Calculated properties

tetragonal ordered AlP0.8Sb0.2 (space group I-4m2)
functional: PET-OMAD-S (machine-learned potential)
VRH shear modulus G: 36.49 GPa
Young's modulus E in the Hill approximation: 94.22 GPa
elastic stiffness constant C11: 123.2 GPa
elastic stiffness constant C12: 42.06 GPa
elastic stiffness constant C13: 58.38 GPa
elastic stiffness constant C33: 112.1 GPa

tetragonal W5Fe (space group P4/mmm)
functional: EAM (force field)
VRH shear modulus G: 137.0 GPa
Young's modulus E in the Hill approximation: 351.6 GPa
elastic stiffness constant C11: 465.1 GPa
elastic stiffness constant C12: 189.6 GPa
elastic stiffness constant C13: 183.1 GPa
elastic stiffness constant C33: 397.2 GPa

trigonal CdZn5S4Se2 (space group P3m1)
functional: Stillinger-Weber (force field)
VRH shear modulus G: 33.69 GPa
Young's modulus E in the Hill approximation: 88.71 GPa
elastic stiffness constant C11: 125.1 GPa
elastic stiffness constant C12: 56.47 GPa
elastic stiffness constant C13: 56.20 GPa
elastic stiffness constant C33: 138.3 GPa

orthorhombic Ag2ZnGeS2Se2 (space group Fmm2)
functional: PET-OMAD-S (machine-learned potential)
VRH shear modulus G: 19.29 GPa
Young's modulus E in the Hill approximation: 52.40 GPa
Poisson's ratio νH in the Hill approximation: 0.358
polycrystalline longitudinal elastic wave velocity vl: 4.052 km/s
transverse sound velocity vt of the polycrystalline aggregate: 1.905 km/s
elastic-constant Debye temperature TD: 226.2 K

CsRbHCl (space group R3m)
functional: PET-OMat-S (machine-learned potential)
VRH shear modulus G: 6.15 GPa
Young's modulus E in the Hill approximation: 15.49 GPa
elastic stiffness constant C11: 17.15 GPa
elastic stiffness constant C12: 6.25 GPa
elastic stiffness constant C13: 7.96 GPa
elastic stiffness constant C33: 18.54 GPa

tetragonal BaZnSnSi2 (space group I-4m2)
functional: PET-MAD-S 1.6 (machine-learned potential)
VRH shear modulus G: 14.40 GPa
Young's modulus E in the Hill approximation: 39.52 GPa
elastic stiffness constant C11: 63.56 GPa
elastic stiffness constant C12: 51.26 GPa
elastic stiffness constant C13: 41.17 GPa
elastic stiffness constant C33: 68.43 GPa

monoclinic ordered KI0.5Br1.5 (space group C2/m)
functional: PET-OMAD-S (machine-learned potential)
VRH shear modulus G: 2.27 GPa
Young's modulus E in the Hill approximation: 6.28 GPa
highest phonon frequency at q = 0 for the cell used in the calculation: 186.9 cm-1
KBr2–KI2 mixing energy (C2/m endmembers as reference): -66.78 meV/atom
Poisson's ratio νH in the Hill approximation: 0.383
polycrystalline longitudinal elastic wave velocity vl: 1.969 km/s

tetragonal Rb2SrCdAs2 (space group P-4m2)
functional: PET-MAD-S 1.6 (machine-learned potential)
VRH shear modulus G: 13.12 GPa
Young's modulus E in the Hill approximation: 33.26 GPa
elastic stiffness constant C11: 46.30 GPa
elastic stiffness constant C12: 14.88 GPa
elastic stiffness constant C13: 14.10 GPa
elastic stiffness constant C33: 37.28 GPa

rhombohedral Hf2TiN2 (space group R-3m)
functional: HSE06
VRH shear modulus G: 148.2 GPa
Young's modulus E in the Hill approximation: 363.6 GPa
elastic stiffness constant C11: 425.1 GPa
elastic stiffness constant C12: 90.38 GPa
elastic stiffness constant C13: 135.4 GPa
elastic stiffness constant C33: 422.7 GPa

tetragonal InB4N5 (space group I-4m2)
functional: SevenNet-l3i5 (machine-learned potential)
VRH shear modulus G: 145.7 GPa
Young's modulus E in the Hill approximation: 360.0 GPa
elastic stiffness constant C11: 526.4 GPa
elastic stiffness constant C12: 46.47 GPa
elastic stiffness constant C13: 128.8 GPa
elastic stiffness constant C33: 384.6 GPa

trigonal NiAuAl2 (space group P3m1)
functional: EAM (force field)
remark: doubtful: it relaxed to a cell whose proportions differ from the given one's by over 8%
VRH shear modulus G: 28.73 GPa
Young's modulus E in the Hill approximation: 78.93 GPa
elastic stiffness constant C11: 166.8 GPa
elastic stiffness constant C12: 100.4 GPa
elastic stiffness constant C13: 73.30 GPa
elastic stiffness constant C33: 128.8 GPa

tetragonal LaNb2Ru3 (space group P4/mmm)
functional: SevenNet-0 (machine-learned potential)
VRH shear modulus G: 13.83 GPa
Young's modulus E in the Hill approximation: 40.37 GPa
elastic stiffness constant C11: 204.6 GPa
elastic stiffness constant C12: 158.4 GPa
elastic stiffness constant C13: 140.2 GPa
elastic stiffness constant C33: 218.4 GPa